First-principles data

r2SCAN+rVV10 predicts that an inhibitor layer of bis(dimethylamino)dimethylsilane (bound by SiMe2(NMe2)2 → SiC6H17N2* + ½ H2) on bare Ru(0001) (1.57 nm² cell) (remark: this method missed its lab check on layers' densities and losses) has a saturation coverage (until sites run out or further molecules gain over 1.5 eV less than the first) of 1.9 molecules per nm². optB88-vdW//r2SCAN+rVV10 predicts that an inhibitor layer of butanal (bound by butanal → C4H7O* + ½ H2) on bare TiN(100) (1.78 nm² cell) (remark: r2SCAN+rVV10 missed its lab check on layers' densities and losses) has a saturation coverage (until sites run out or further molecules gain over 0.7 eV less than the first) of 5.6 molecules per nm². ωB97M-V//r2SCAN+rVV10 predicts that an inhibitor layer of (dimethylamino)trimethylsilane (bound by SiMe3(NMe2) + H* → SiC3H9* + C2H7N) on hydroxylated monoclinic ZrO2 (-111) surface with a bridging OH density of 4.5 nm⁻² (1.33 nm² cell) (remark: r2SCAN+rVV10 missed its lab check on layers' densities and losses) has a saturation coverage (until sites run out or further molecules gain over 0.5 eV less than the first) of 3.0 molecules per nm². ωB97M-V//r2SCAN+rVV10 gives an inhibitor layer of (tert-butyl)(dimethylamino)dimethylsilane (bound by SiMe2(tBu)(NMe2) + H* → SiC6H15* + C2H7N) on amorphous HfO2 with 6.7 OH per nm² (1.19 nm² cell) (remark: r2SCAN+rVV10 missed its lab check on layers' densities and losses; one patch of a glass that a learned potential made; this layer may not form) a saturation coverage (until sites run out or further molecules gain over 0.5 eV less than the first) of 1.7 molecules per nm². rev-vdW-DF2//r2SCAN+rVV10 gives an inhibitor layer of N,N-dimethylaniline (bound by PhNMe2 → C8H10N* + ½ H2) on bare tungsten(110) (1.48 nm² cell) (remark: r2SCAN+rVV10 missed its lab check on layers' densities and losses) a saturation coverage (until sites run out or further molecules gain over 2.0 eV less than the first) of 2.0 molecules per nm². HSE06-D3(BJ)//r2SCAN+rVV10 gives an inhibitor layer of aniline (bound by aniline + OH* → C6H6N* + H2O) on a-Al2O3 with an OH site density of 7.2 sites/nm² (1.11 nm² cell) (remark: r2SCAN+rVV10 missed its lab check on layers' densities and losses; one patch of a glass that a learned potential made; the full layer is unfavourable at 200 °C and 100 Pa; the slab has a lower form) a saturation coverage (until sites run out or further molecules gain over 0.6 eV less than the first) of 4.5 molecules per nm². rev-vdW-DF2//r2SCAN+rVV10 predicts that an inhibitor layer of N,N-dimethylaniline (bound by PhNMe2 → C8H10N* + ½ H2) on bare copper(111) (1.48 nm² cell) (remark: r2SCAN+rVV10 missed its lab check on layers' densities and losses; the full layer is unfavourable at 200 °C and 100 Pa; this layer may not form) has a saturation coverage (until sites run out or further molecules gain over 0.5 eV less than the first) of 2.7 molecules per nm². ωB97M-V//r2SCAN+rVV10 gives an inhibitor layer of pinacolborane (bound by HBpin + H* → BC6H12O2* + H2) on amorphous Si3N4 with 4.3 NH2 and 4.3 NH per nm² (1.16 nm² cell) (remark: r2SCAN+rVV10 missed its lab check on layers' densities and losses; one patch of a glass that a learned potential made; the slab has a lower form) a saturation coverage (until sites run out or further molecules gain over 0.5 eV less than the first) of 2.6 molecules per nm². r2SCAN+rVV10 predicts that an inhibitor layer of butanethiol (bound by BuSH + OH* → C4H9S* + H2O) on hydroxylated wurtzite ZnO(0001), with 5.6 bridging OH per nm² (1.44 nm² cell) (remark: this method missed its lab check on layers' densities and losses) has a saturation coverage (until sites run out or further molecules gain over 1.0 eV less than the first) of 5.5 molecules per nm². rev-vdW-DF2//r2SCAN+rVV10 gives an inhibitor layer of butanethiol (bound by BuSH + OH* → C4H9S* + H2O) on model of the native oxide film on cobalt, wurtzite CoO(0001) with bridging OH at a surface density of 5.7 nm⁻² (1.40 nm² cell) (remark: r2SCAN+rVV10 missed its lab check on layers' densities and losses; this method nearly closes the oxide's gap) a saturation coverage (until sites run out or further molecules gain over 1.0 eV less than the first) of 5.7 molecules per nm². ωB97M-V//r2SCAN+rVV10 gives an inhibitor layer of (dimethylamino)dimethyl(octyl)silane (bound by SiMe2(nOct)(NMe2) + H* → SiC10H23* + C2H7N) on a-SiO2 with an OH site density of 4.1 sites/nm² (1.45 nm² cell) (remark: r2SCAN+rVV10 missed its lab check on layers' densities and losses; one patch of a glass that a learned potential made; the slab has a lower form) a saturation coverage (until sites run out or further molecules gain over 0.6 eV less than the first) of 2.8 molecules per nm². r2SCAN+rVV10 predicts that an inhibitor layer of trimethylamine (bound by NMe3 → C3H8N* + ½ H2) on bare molybdenum(110) (1.54 nm² cell) (remark: this method missed its lab check on layers' densities and losses; its electronic state is in doubt) has a saturation coverage (until sites run out or further molecules gain over 1.1 eV less than the first) of 3.3 molecules per nm². ωB97M-V//r2SCAN+rVV10 gives an inhibitor layer of 3-hexyne (bound by hexyne + H* → C6H11*) on amorphous TiO2 with 4.1 OH per nm² (1.46 nm² cell) (remark: r2SCAN+rVV10 missed its lab check on layers' densities and losses; one patch of a glass that a learned potential made; sensitive to the site) a saturation coverage (until sites run out or further molecules gain over 0.7 eV less than the first) of 3.4 molecules per nm². rev-vdW-DF2//r2SCAN+rVV10 gives an inhibitor layer of butanethiol (bound by BuSH + OH* → C4H9S* + H2O) on hydroxylated rutile SnO2(110), with 4.7 terminal OH and 4.7 bridging OH per nm² (1.29 nm² cell) (remark: r2SCAN+rVV10 missed its lab check on layers' densities and losses; this layer may not form) a saturation coverage (until sites run out or further molecules gain over 0.5 eV less than the first) of 3.1 molecules per nm². r2SCAN+rVV10 predicts that an inhibitor layer of acetic acid (bound by AcOH + OH* → C2H3O2* + H2O) on Cu2O(100) slab with 5.6 bridge-bonded OH per nm² (native Cu oxide model) (1.43 nm² cell) (remark: this method missed its lab check on layers' densities and losses) has a saturation coverage (until sites run out or further molecules gain over 0.7 eV less than the first) of 5.6 molecules per nm². r2SCAN+rVV10 gives an inhibitor layer of (dimethylamino)trimethylsilane (bound by SiMe3(NMe2) → SiC5H14N* + ½ H2) on bare Co(0001) (1.47 nm² cell) (remark: this method missed its lab check on layers' densities and losses) a saturation coverage (until sites run out or further molecules gain over 0.5 eV less than the first) of 2.0 molecules per nm². HSE06-D3(BJ)//r2SCAN+rVV10 gives an inhibitor layer of trimethoxy(propyl)silane (bound by Si(nPr)(OMe)3 → SiC5H13O2* + CH3O*) on OH-terminated a-MoO3 (4.1 OH/nm²) as a model for molybdenum native oxide (1.46 nm² cell) (remark: r2SCAN+rVV10 missed its lab check on layers' densities and losses; not fully relaxed; one patch of a glass that a learned potential made; the reference surface relaxed to a lower form) a saturation coverage (until sites run out or further molecules gain over 0.5 eV less than the first) of 1.4 molecules per nm². rev-vdW-DF2//r2SCAN+rVV10 predicts that an inhibitor layer of ethanol (bound by EtOH → C2H5O* + H*) on bare C54 TiSi2(001) surface (1.57 nm² cell) (remark: r2SCAN+rVV10 missed its lab check on layers' densities and losses; the slab has a lower form) has a saturation coverage (until sites run out or further molecules gain over 1.2 eV less than the first) of 5.1 molecules per nm². optB88-vdW//r2SCAN+rVV10 gives an inhibitor layer of (dimethylamino)trimethylsilane (bound by SiMe3(NMe2) + H* → SiC3H9* + C2H7N) on 2×1-reconstructed Ge(100) with both atoms of each dimer terminated by one H apiece (1.28 nm² cell) (remark: r2SCAN+rVV10 missed its lab check on layers' densities and losses; the full layer is unfavourable at 200 °C and 100 Pa; this layer may not form) a saturation coverage (until sites run out or further molecules gain over 0.5 eV less than the first) of 3.1 molecules per nm². rev-vdW-DF2//r2SCAN+rVV10 gives an inhibitor layer of ethanol (bound by EtOH → C2H5O* + ½ H2) on bare Pt(111) (1.67 nm² cell) (remark: r2SCAN+rVV10 missed its lab check on layers' densities and losses) a saturation coverage (until sites run out or further molecules gain over 0.5 eV less than the first) of 4.2 molecules per nm².